Calculated properties

Calculations on C2H3CuClN (P21/m) (cell parameters taken from C2H3AuClN) with r2SCAN+D3(BJ) yield a computed band gap of 3.40 eV.
With MS0, we obtain for Ti2TaMo2 (R-3m) a computed band gap of 0.00 eV.
Experimentally, Nb3In (Pm-3n) has a band gap of 0 eV (a metal, no gap). With r2SCAN meta-GGA, we obtain for Nb3In (Cmmm) a computed band gap of 0.00 eV.
With DFT (PBEsol), we obtain for W2IrNiCu2Al2 (P-4m2) a computed band gap of 0.00 eV.